{"compound": "PdNi2", "space_group": "P-3m1", "system": "(11-20) surface plane, 5.2 Å slab", "method": "GGA-PBEsol", "E_vac − E_F [eV]": 4.72}
{"compound": "Zr2Au", "space_group": "I4/mmm", "system": "(101) surface plane, 9.4 Å slab", "method": "GGA-PBEsol", "E_vac − E_F [eV]": 3.31}
{"compound": "TiVO4", "space_group": "Cmmm", "system": "(100) surface plane, 9.8 Å slab", "method": "GGA-PBE", "E_vac − E_F [eV]": 5.97}
{"compound": "Sn2Ge2Te5Se3", "system": "isolated sheet", "method": "DFT-LDA", "remark": "doubtful", "E_vac − E_F [eV]": 5.40}
{"compound": "Sn4S5Te2Se", "system": "isolated sheet", "method": "GGA-PBE", "remark": "doubtful", "E_vac − E_F [eV]": 5.08}
{"compound": "HfTaSe4", "system": "isolated sheet", "method": "r²SCAN", "E_vac − E_F [eV]": 4.90}
{"compound": "ScVNO", "space_group": "R3m", "system": "(11-20) surface plane, 6.0 Å slab", "method": "GGA-PBEsol", "remark": "doubtful", "E_vac − E_F [eV]": 2.71}
{"compound": "SrSi2", "system": "(001)-oriented slab, roughly 8 Å in thickness, outermost Si sites occupied by Ge", "method": "GGA-PBEsol", "E_vac − E_F [eV]": 3.63}